interstitial N near the interface of SiO2 on Si3N4, 1.2 Å into the amorphous SiO2 from interface 1, bonded to 1 N at charge +3, bonded to 3 Si at charge -3 by HSE (remark: one site in one model; the defect moves or rebonds away from this site; its depth differs with its charge; this method missed its lab check; includes rebonding) → Franck–Condon (vertical) transition level from charge 0 to -1, above Ev of a-Si3N4 3.74 eV, reorganisation energy released in charge state -1 after vertical charge transition from 0 2.25 eV, Franck–Condon (vertical) transition level from charge -1 to 0, above Ev of a-Si3N4 -0.01 eV, reorganisation energy released in charge state 0 after vertical charge transition from -1 1.50 eV, mass-weighted structural difference between the equilibrium geometries in charge states 0 and -1 10.7 amu^½ Å